crystal	symmetry	case	functional	remark	result
NbCu7	Fm-3m	+1.6% biaxial strain in the (001) plane	PBEsol+DMFT	-	largest lasting magnetic moment of any d shell in the paramagnetic regime 1.087 μB; maximum short-time (τ = 0) d-shell moment 2.038 μB; quasi-particle mass in units of the bare band mass 1.637
tetragonal Mg$_3$Hg$_2$S$_4$Se	I$\bar{4}$m2, #119	-	r²SCAN	-	elastic Debye temperature θ$_D$ 225.7 K
rhombohedral Al$_3$NiW$_2$	R$\bar{3}$m, #166	-	SevenNet-0 (machine-learned potential)	-	ΔE$_f$ -0.25 eV/atom
MnTe2	Fd-3m	-	LDA (VWN)	doubtful: differences from other cells or methods may come from unequal k-meshes, smearings or other settings	near-E$_F$ spin polarization -7.80 %